At the PBEsol level, TiRu5Si4 [P4/mmm] shows a DOS near EF (about ±0.2 eV) of 0.233 states/eV per atom, a GH of 113.1 GPa, a Young's modulus E in the Hill approximation of 297.4 GPa, an elastic stiffness constant C11 of 487.5 GPa, an elastic stiffness constant C12 of 139.7 GPa and an elastic stiffness constant C13 of 169.8 GPa.
At the r2SCAN level, Au3GeSb [P-1] (remark: doubtful) shows a DOS near EF (about ±0.2 eV) of 0.322 states/eV per atom.
According to HISS, Bi2AuMg6 [P-62m] has a DOS near EF (about ±0.2 eV) of 0.140 states/eV per atom.
According to PBEsol, the (001) surface of V11Ru [Immm] (18.7 Å film) has a DOS near EF (about ±0.2 eV) of 1.287 states/eV per atom.
According to PBEsol, a (001)-oriented surface of Sn3RhCa3 [C2/m] (14.2 Å film) has a DOS near EF (about ±0.2 eV) of 0.562 states/eV per atom.
At the r2SCAN level, In6PtSr2 [P-3m1] shows a DOS near EF (about ±0.2 eV) of 0.507 states/eV per atom.
At the PBEsol level, the (100) surface of Ca2Zn3 [P4/mbm] (7.0 Å film) (remark: doubtful) shows a DOS near EF (about ±0.2 eV) of 0.709 states/eV per atom.
According to PBEsol, a (101)-oriented surface of Ga3NbTi4 [I4/mcm] (9.0 Å film) has a DOS near EF (about ±0.2 eV) of 1.157 states/eV per atom, a spin polarization P close to the Fermi level of -2.56 % and a largest local spin magnetic moment μ_spin of 0.652 μB.
At the PBEsol level, a (10-11)-oriented surface of Ir3Fe2 [R-3m] (9.2 Å film) shows a DOS near EF (about ±0.2 eV) of 1.249 states/eV per atom, a spin polarization P close to the Fermi level of -1.03 % and a largest local spin magnetic moment μ_spin of 2.728 μB.
According to r2SCAN, a (10-10) film of PdAuSb2 (about 15 Å thick) has a DOS near EF (about ±0.2 eV) of 0.445 states/eV per atom.
At the optPBE-vdW level, a (11-20)-oriented surface of Ti4N3 [R-3m] (4.5 Å film) shows a DOS near EF (about ±0.2 eV) of 0.692 states/eV per atom.
At the r2SCAN level, a (10-10) slab of Ga4MgSr (about 12 Å thick (on the ordered crystal's own axes)) (remark: doubtful) shows a DOS near EF (about ±0.2 eV) of 0.366 states/eV per atom.
According to r2SCAN, a (11-20)-oriented surface of hexagonal TaB2 (9.3 Å film) has a DOS near EF (about ±0.2 eV) of 0.287 states/eV per atom.
According to r2SCAN, the (11-20) surface of Ba2PtPdGa6 [R-3m] (9.8 Å film) (remark: doubtful: the cell's symmetry or starting geometry may have kept it from a lower structure) has a DOS near EF (about ±0.2 eV) of 0.403 states/eV per atom.
According to r²SCAN+SOC, a (100)-oriented surface of Cu2GdGe2 [I4/mmm] (6.0 Å film) has a DOS near EF (about ±0.2 eV) of 0.479 states/eV per atom, a largest local spin magnetic moment μ_spin of 6.943 μB and a maximum on-site orbital magnetic moment (absolute value) of 0.009 μB.
At the r²SCAN+SOC level, Zn6TaTi2 [P6/mmm] shows a DOS near EF (about ±0.2 eV) of 0.643 states/eV per atom.
At the HSE06 level, Nb2PtTe6 [C2/m] shows a DOS near EF (about ±0.2 eV) of 0.208 states/eV per atom.
At the r²SCAN+rVV10 level, the (11-20) surface of ZrNiGe [P63mc] (8.1 Å film) shows a DOS near EF (about ±0.2 eV) of 0.522 states/eV per atom.
According to LDA, L12 Ni3Ge [Pm-3m] has a DOS near EF (about ±0.2 eV) of 0.588 states/eV per atom and a ⟨vF⟩ of 1.441 10⁵ m/s.
According to PBEsol, the (110) surface of MnCoGa [I4mm] (4.2 Å film) has a DOS near EF (about ±0.2 eV) of 1.165 states/eV per atom, a spin polarization P close to the Fermi level of -41.29 % and a largest local spin magnetic moment μ_spin of 3.166 μB.
According to r2SCAN, the (001) surface of Ti6Ru5Ir [Immm] (12.9 Å film) has a DOS near EF (about ±0.2 eV) of 0.578 states/eV per atom.
According to HSE06, the (11-20) surface of SrLaCu2As2 [P-3m1] (6.2 Å film) has a DOS near EF (about ±0.2 eV) of 0.390 states/eV per atom.
According to TASK, AlZr2C [R-3m] has a DOS near EF (about ±0.2 eV) of 0.267 states/eV per atom and a ⟨vF⟩ of 5.946 10⁵ m/s.
According to r2SCAN, a (001)-oriented surface of Au8PdMg2 [C2/m] (6.2 Å film) has a DOS near EF (about ±0.2 eV) of 0.337 states/eV per atom.